DFT results

## reaction NiCp(NO)* → Ni(cyclo[CCHCHCHCH])(NO)* + H* on Al/Ni-terminated NiAl(110) precovered with 22.4 Ni per nm², cell cross-section 0.94 nm^2
optB88-vdW//rev-vdW-DF2 results
remark: the same calculation in rev-vdW-DF2 missed its lab check on clean surfaces' barriers; the surface itself rearranges; the layer rearranges into a higher form than its reference, and a lower one may exist; an adsorbed state may be short-lived
activation barrier from the adsorbed reactant: 0.89 eV

## rhombohedral ZnInGaO4 (indium gallium zinc oxide) in R3m, rhombohedral, substitutional cobalt on the indium site (Co_{In}), ordered model, q = +1, S = 1/2
r2SCAN results
on-site force constant of Co (softest direction): 18.4 eV/Å²
on-site force constant of Co (intermediate direction): 25.9 eV/Å²
on-site force constant of Co (stiffest direction): 25.9 eV/Å²

## H-covered Co(0001) at a coverage of 14.3 H atoms/nm², starting from the clean surface, removal of one surface atom as Co(g), 0.63 nm^2 surface supercell
rev-vdW-DF2//r2SCAN+rVV10 results
remark: not checked against measurements; an upper bound; its electronic state is in doubt
removal energy (at the easiest site found, with any ligands taken from the surface): 6.53 eV

## oxidative attack of H2O2 on the Ge–Si bond of the Ge(SiH3)(OH)2–SiH3 cluster model of SiGe in water, microsolvated by 6 additional H2O, etchant at 1 M, multistep oxidative route, not the lowest identified
ωB97M-V/SMD//B3LYP-D4 results
remark: this method missed its lab check; rough, as a constrained structure stands in for a saddle; ωB97M-V's barriers for Ge and SiGe are far above those from measured etch rates
Gibbs energy barrier at 25 °C (largest rise from the reactants or any minimum reached first): 82.3 kJ/mol

## reactant complex of the gas-phase reaction HfCp2Cl2 + Si(OSiH3)3 → HfCp2Cl + SiCl(OSiH3)3, doublet; second reactant: a molecular model of an E′ centre, which is a threefold Si with an unpaired electron; surface modeled: silica
PBE0-D3(BJ)//ωB97X-D3(BJ) results
remark: not checked against measurements; strong spin-orbit coupling is left out
enthalpy at 298 K relative to the separated reactants: -39.4 kJ/mol

## transition state of the gas-phase protolysis Pt(MeCp)(CH3)(OH)2 + H2O → Pt(MeCp)(OH)3 + CH4, reaction path with 2S+1 = 1
ωB97X-D3(BJ) results
magnitude of the imaginary frequency: 1314 cm-1
total Hirshfeld charge on the first reactant's atoms: 0.09 e

## low-cristobalite SiO2(101) (single-silanol coverage: 4.9 nm⁻²), band of the bend of OH bonded to Si (mixed with the Si-O stretch of OH bonded to Si; motion of the slab's own bonds; 2 modes per cell) at the reacting site before the step Mo(CO)6 → Mo(CO)5* + CO, supercell cross-section 1.6 nm²
r2SCAN+rVV10 results
share of the named motion in the band: 62 %

## bare AlN(10-10), ordered monolayer of the carboxylic acid C13H10O2 (R-COOH → RCOO* + H*, R = biphenyl-4-yl, H* on a surface anion), 3.24 molecules per nm², 1 per cell
BEEF-vdW on rev-vdW-DF2 geometries results
remark: this kind of calculation missed its lab check; such changes were mostly too negative
change in work function on coating (the step in the vacuum level, with no band bending): -1.75 eV

## ordered Hf0.5Zr0.5O2 in Pc, monoclinic, tantalum-hydrogen pair (Ta_{Hf}–H_{i}), polar orthorhombic phase, Hf and Zr in alternate (001) planes, charge -1, spin 1/2, about C1 symmetry, nucleus: Zr with 7 O at 2.03 to 2.27 Å, 3.42 Å from the atom with the most spin
r2SCAN on HSE06 geometries results
remark: not checked against measurements
quadrupole coupling eQVzz/h of ⁹¹Zr: 26.3 MHz

## monoclinic gallia, substitutional manganese on the gallium site (Mn_{Ga}), uncharged, at the octahedral gallium position, 4 unpaired e⁻, 1×10²⁰ defects per cm³
r2SCAN + T-matrix and Boltzmann transport results
remark: this method missed its lab check; leaves out scattering by the defect's spin or reorientation
mean phonon-defect scattering rate (1.5 THz): 3.4 ns⁻¹
mean phonon-defect scattering rate (2 THz): 13 ns⁻¹
mean phonon-defect scattering rate (3 THz): 28 ns⁻¹
mean phonon-defect scattering rate (4 THz): 22 ns⁻¹
mean phonon-defect scattering rate (6 THz): 24 ns⁻¹

## amorphous Ga-Zn oxide (Ga:Zn = 1:2), O atom (bonded to 1 Ga and 3 Zn; to 1 Ga and 2 Zn without the defect; 2.39 Å from the defect) at an O vacancy (charge +2; the missing O was bonded to 1 Ga and 3 Zn; nearest metals Ga at 1.8 Å, Zn at 2.2 Å, Zn at 2.3 Å, Zn at 2.3 Å and Zn at 3.1 Å)
LAK on r2SCAN geometries results
remark: such values missed their lab check; a learned potential made the glass
quadrupole coupling C_Q of ¹⁷O: 2.73 MHz

## unmodified silver (111), ordered monolayer of the thiol C7H8S (R-SH → RS* + ½ H2, R = benzyl), surface density 3.47 molecules per nm², 1 in each cell
r2SCAN+rVV10 on rev-vdW-DF2 geometries results
remark: not checked against measurements; without the metal adatoms that real thiolates bind
reaction energy per molecule (from the uncoated surface and the gas, negative if favourable): -1.22 eV

## the gas-phase silylation Rh(Me-amd)(CO)2 + Si2H6 → Rh(SiH3)(CO)2 + SiH3N(C(CH3)(NCH3))(CH3), Me-amd: N,N'-dimethylacetamidinate
r2SCAN-D4//ωB97X-D3(BJ) results
remark: not checked against measurements
transition-state enthalpy at 298 K (relative to the separated reactants, singlet path, step 1 of 2): 36.9 kJ/mol

## hydroxylated α-Al2O3(0001), with 15.3 bridging OH per nm², recoil ejection of Al from the surface, kick along the outward normal to the Al atom, which has 6 Al-O bonds to the surface and lies 1.76 Å below the highest atom, 1.37 nm² cell at 0 K, one trajectory after a recoil of 8.111 eV
r2SCAN molecular dynamics results
remark: may be off, as the trajectory didn't conserve energy well
gain in potential energy (at 144.17 fs): 5.29 eV
gain in potential energy (at 160.67 fs): 5.85 eV
gain in potential energy (at 230.69 fs): 5.98 eV
gain in potential energy (at 259.24 fs): 6.03 eV

## amorphous InGaO_x (In/Ga = 2/1), Ga atom (bonded to 4 O; to 5 O without the defect; 2.65 Å from the defect) at interstitial H (charge -1; as H on metal; nearest metals In at 1.8 Å, In at 2.0 Å, Ga at 2.7 Å, In at 3.5 Å and In at 3.6 Å)
r2SCAN results
remark: such values missed their lab check; a learned potential made the glass; usually not the lowest form at this charge; includes a lasting rearrangement of the glass; the sign means little, as η is near 1
quadrupole coupling C_Q of ⁷¹Ga: -13.1 MHz
field-gradient asymmetry η: 0.95

## substitutional Ti replacing Hf at the monoclinic HfO2 (110) twin boundary, Hf site at 3.6 Å from the boundary plane, net charge 0, 1 solute/1.15 nm²
r2SCAN results
remark: not checked against measurements
segregation energy from a substitutional site in bulk HfO2 (negative if bound): -0.05 eV

## hydrogen adatom on Si-terminated IrSi(011) (lattice axes b < a < c) bearing 8.3 preadsorbed I atoms per square nanometre, cell cross-section 1.57 nm^2
optB88-vdW//rev-vdW-DF2 results
remark: the same calculation in rev-vdW-DF2 missed its lab check on clean surfaces
formation energy (against H2(g)): -0.43 eV
change in adsorption energy from the clean surface (positive if weaker): -0.14 eV

## amorphous InZnO_x (In/Zn = 2/1), In atom (bonded to 5 O at 2.08 to 2.28 Å), melt-quench model no. 3, without defects
r2SCAN with semicore states results
remark: such values missed their lab check, which had only other elements; a learned potential made the glass
quadrupole coupling C_Q of ¹¹⁵In: 339 MHz

## Zn2SiO4 in the amorphous state, reaction Zn-O + H2 → Zn-H + H-O of one molecule with one Zn-O bond, at one 1.87 Å bond picked as typical, with the attacked Zn bonded to 4 O, and the leaving O to 1 Si and 2 Zn at angles of 111° and 127° to the bond, before the molecule comes
r2SCAN+rVV10 results
remark: a learned potential made the glass
Bader charge of the attacked Zn: 1.36 e
Bader charge of the leaving O: -1.45 e

## Si in Fd-3m, N on Si's site at the perfect screw dislocation, Burgers vector 1/2⟨110⟩, line along ⟨110⟩, core structure: glide set, reconstructed with a double period, one defect per 15.4 Å of line
r2SCAN results
remark: this method missed its lab check; the clean core has a lower form, which was corrected for
binding energy to the dislocation (positive if they attract, Fermi level 0.21 eV above the valence band): 1.54 eV
binding energy to the dislocation (positive if they attract, Fermi level 0.57 eV above the valence band): 1.54 eV

## near-interface Ga dangling bond (3 × N back bonds) with NH2 added, SiO2 on polar Al0.25Ga0.75N faces, 0.6 Å deep in Al0.25Ga0.75N, measured from interface 1, its cation face (0001) adjoining SiO2
HSE06 results
remark: one site in one model; the passivant also bonds to other atoms; its depth differs with its charge
net spin moment (charge state 0): 0.00 μB

## amorphous InZnO_x (In/Zn = 1/3), In atom (bonded to 5 O; 3.14 Å from the defect) at an O vacancy (charge +2; the missing O was bonded to 1 In and 3 Zn; nearest metals Zn at 2.3 Å, Zn at 2.3 Å, Zn at 2.5 Å, In at 2.5 Å and Zn at 3.1 Å)
HSE06 on r2SCAN geometries results
remark: such values missed their lab check, which had only other elements; a learned potential made the glass; includes a lasting rearrangement of the glass
quadrupole coupling C_Q of ¹¹⁵In: 222 MHz

## orthorhombic Hf0.5Zr0.5O2 between W(001) electrodes with 6.0 more O per nm², N on O's site (1.3 Å outside the electrode's outer plane that the polarization points away from; nearest its centre are N at 0.0 Å, W at 1.9 Å and W at 2.1 Å) in a stack
PBEsol on r2SCAN geometries results
remark: atoms' shifts narrowly missed their lab check; one small model of the interface; the stack has a lower, rebuilt form
initial-state W 4f binding-energy shift caused by the defect (one atom 1.9 Å from the defect's centre): -0.10 eV
initial-state W 4f binding-energy shift caused by the defect (one atom 2.1 Å from the defect's centre): -0.11 eV
initial-state Hf 4f binding-energy shift caused by the defect (one atom 2.1 Å from the defect's centre): -0.17 eV
initial-state O 1s binding-energy shift caused by the defect (one atom 2.7 Å from the defect's centre): -0.05 eV
initial-state O 1s binding-energy shift caused by the defect (one atom 2.9 Å from the defect's centre): -0.14 eV
initial-state O 1s binding-energy shift caused by the defect (one atom 3.0 Å from the defect's centre): -0.05 eV

## acid hydrolysis of the Si–N bond in the silicon nitride cluster model Si(NH2)2(OH)-NHSiH3 by H3O⁺ in aqueous solution, 4 additional explicit water molecules, 1 M etchant, associative mechanism
ωB97M-V/SMD//B3LYP-D4 results
remark: this method missed its lab check; probably overstates the barrier, as another protonated group would leave first; ωB97M-V's Si-N barriers are far below those from measured etch rates
Gibbs energy barrier at 25 °C (largest rise from the reactants or any minimum reached first): 64.3 kJ/mol
log10 of the Eyring rate per bond in s⁻¹ (25 °C, 1 mol/L of etchant): 1.5

## ZrB2 in P6/mmm, Ir migration by the interstitial mechanism
r2SCAN results
magnetic moment of Ir (in the lowest state): 0 μB
relaxation volume (in the lowest state): 29.6 Å³
shortest Ir-B distance (in the lowest state): 2.05 Å
shortest Ir-Zr distance (in the lowest state): 2.65 Å

## the reaction SiH3Cl* → SiH3* + Cl* on Ru/Si-terminated CsCl-type RuSi(110) precovered with 3.1 PF3 per nm², 0.97 nm² cell
optB88-vdW//rev-vdW-DF2 results
remark: the same calculation in rev-vdW-DF2 missed its lab check on clean surfaces' barriers; the barrier may be too high, as the path starts above the reactants' lowest state
reverse activation barrier from the separately adsorbed products: 0.52 eV
energy of the transition state relative to the gas-phase reactant: -0.53 eV
energy of the transition state less that on the clean surface, both relative to the gas: 0.14 eV

## shorted MIM capacitor with a wurtzite Ga0.67Sc0.33N(0001) dielectric and Pd(111) electrodes, 8-cation-layer monodomain film, minority cations ordered in zigzag chains, sharp interfaces, fcc Pd electrodes strained to the film lattice, layer index increasing in the direction of the polarization
r2SCAN+rVV10 results
remark: not checked against measurements
mean cation Bader charge in cation plane 7: 1.70 e
mean cation Bader charge in cation plane 8: 1.54 e

## substoichiometric polar Pca2_1 ZrO2 with uncompensated oxygen vacancies occupying 3.12% of the O sublattice, (001) film at 0% biaxial strain (Zr32O62 cell), homogeneous polar-to-reversed-polar path via tetragonal symmetry
r2SCAN+rVV10 results
mean travel of the anions relative to the cations: 0.614 Å
effective charge of an anion over its travel: -1.98 e

## iron adatom on gold (100)
PBEsol results
remark: the same calculation in r2SCAN+rVV10 missed its lab check on metal adatoms
adsorption energy from the free atom (negative if bound): -4.122 eV

## O interstitial near the amorphous La2O3/amorphous SiO2 interface, 2.0 Å into the amorphous SiO2 from interface 1, bonded to 1 La + 1 O + 1 Si at charge 0, bonded to 2 Si at charge -2
r2SCAN results
remark: one site in one model; a metastable level in HSE06; the defect moves or rebonds away from this site; not converged with the cell's size; its depth differs with its charge; the same calculation in HSE06 missed its lab check
transition level above valence band of amorphous La2O3 (0/-1): 1.03 eV

## GaAs(110) (clean surface), S atom (in F3S, which has no bond to the surface; bonded to 3 F) of reacted SF6 (split into F3S (with no bond to the surface) and 3 × F (on Ga)), adsorbate coverage of 0.74 per nm²
r2SCAN ΔSCF on r2SCAN+rVV10 geometries results
remark: not checked against measurements; other products may be lower; less sure, as electrons probably drifted into a level that the hole pulls down; a charge-transfer final state, so the main line may lie higher
core-level S 2p3/2 binding-energy shift (relative to S bonded to 6 F in gaseous SF6): -5.50 eV
final-state (screening) part of the S 2p3/2 shift (relative to S bonded to 6 F in gaseous SF6): -3.27 eV

## W in Im-3m, ordered alloy with Sn on 1 of 16 W sites, neutral W15Sn cell of symmetry Pm-3m, in tension along [100], other stresses relaxed
r2SCAN results
volume change (at 1% tensile strain): 0.4 %
volume change (at 2.5% tensile strain): 1.0 %
volume change (at 5% tensile strain): 2.0 %
volume change (at 7.5% tensile strain): 2.8 %
volume change (at 10% tensile strain): 3.4 %
volume change (at 12.5% tensile strain): 3.8 %